Simulation summary

transition-state theory on rev-vdW-DF2//r2SCAN+rVV10 gives the reaction [C2H5O]* + Hf(NEtMe)4 → NEtMe* + [C2H5O]Hf(NEtMe)3 (Hf(NEtMe)4 = tetrakis(ethylmethylamido)hafnium) at a full inhibitor layer of ethanol (bound by EtOH + OH* → C2H5O* + H2O; 5.9 per nm²), less one molecule per cell, on OH-terminated amorphous HfO₂ (6.7 OH nm⁻²) (surface cell area 1.19 nm², p = 10 Pa) (remark: not checked against measurements; crowded by its periodic images; from a constrained structure, not a true saddle; one patch of a glass that a learned potential made; with estimated vibrations) an Arrhenius activation energy Ea with the adsorbed state as initial state, T = 250 °C of 2.17 eV and a log10 of the forward rate constant from the adsorbed state (s⁻¹) at 250 °C of -8.9.